Computed values

Formula & Symmetry & Case & Functional & Remark & Surface energy σ [J m-2] & expt. \\
\hline
Ba$_{2}$Fe$_{3}$O$_{8}$(11$\bar{1}$) surface & C2 & - & r2SCAN+U & may be polar & 0.8 & - \\
hafnium tungsten antimonide (Hf$_{6}$WSb$_{2}$) & P$\bar{6}$2m & (11$\bar{2}$0) facet & DFT-r2SCAN & - & 1.6 & - \\
iron(III) selenide (Fe$_{2}$Se$_{3}$) & R$\bar{3}$c & (0001) facet & DFT-r2SCAN & - & 0.2 & - \\
MgCa$_{2}$Li$_{4}$Si$_{2}$N$_{6}$(10$\bar{1}$) surface & C2/m & - & DFT-r2SCAN & - & 1.2 & - \\
Sc3AlN4 & R-3m & (01-18) surface & DFT-r2SCAN & - & 1.3 & - \\
chromium disilicide (CrSi$_{2}$) & Fddd & (001) facet, no spin & DFT-r2SCAN & - & 1.8 & - \\
intermetallic MgNb$_{4}$FeGa$_{18}$(010) surface & Cmmm & - & DFT-r2SCAN & - & 0.6 & - \\
intermetallic HfNbMn$_{3}$Fe(11$\bar{2}$2) surface & P6$_{3}$mc & - & DFT-r2SCAN & - & 2.2 & - \\
MoB & I41/amd & (110) surface & DFT-r2SCAN & - & 2.8 & - \\
zinc gold indium oxide (Zn$_{2}$AuInO$_{4}$) & R$\bar{3}$m & (11$\bar{2}$3) facet & DFT-r2SCAN & - & 1.2 & - \\
PrTh3 & Pm-3m & (221) surface & DFT-r2SCAN & - & 1.1 & - \\
ordered Hg$_{0.2}$Cd$_{0.8}$S(130) surface & I$\bar{4}$ & - & r2SCAN+rVV10 & - & 0.7 & - \\
CsFe5S12Zn4 & P1 & (010) facet & DFT-r2SCAN & may be polar & 0.5 & - \\
intermetallic YHg$_{2}$(11$\bar{2}$2) surface & P6/mmm & - & DFT-r2SCAN & - & 0.9 & - \\
zirconia (ZrO$_{2}$) & C2/c & (100) facet & DFT-r2SCAN & - & 0.7 & ZrO2 (monoclinic, P21/c): mean surface energy 3.4 J/m² (surface enthalpy, anhydrous surface, averaged over facets, calorimetry on nanoparticles) \\
intermetallic Ru$_{3}$Rh(0001) surface & P6$_{3}$/mmc & - & DFT-r2SCAN & - & 2.3 & - \\
LiCdIn3Bi4 & P-43m & (100) surface & r2SCAN+rVV10 & - & 0.5 & - \\
LiMnC & P4/nmm & (001) surface & DFT-PBEsol & - & 0.8 & - \\
K$_{3}$BSe$_{3}$(10$\bar{1}$) surface & P2$_{1}$/m & - & r2SCAN+rVV10 & - & 0.3 & - \\
zirconium molybdenum oxide (ZrMoO$_{5}$) & C2/c & (11$\bar{1}$) facet & DFT-r2SCAN & - & 0.6 & - \\
magnesium hafnium oxide (MgHf$_{2}$O$_{5}$) & Cmcm & (023) facet & DFT-r2SCAN & - & 1.2 & - \\
potassium ferrite (KFeO$_{2}$) & I$\bar{4}$2d & (101) facet & DFT-r2SCAN & may be polar & 0.9 & - \\
Hg$_{2}$SiSF$_{6}$(311) surface & Fd$\bar{3}$m & - & DFT-r2SCAN & perhaps lowered by a distortion & 0.3 & - \\
strontium beryllium silicide (SrBeSi$_{5}$) & Cmc2$_{1}$ & (010) facet & DFT-r2SCAN & - & 1.0 & - \\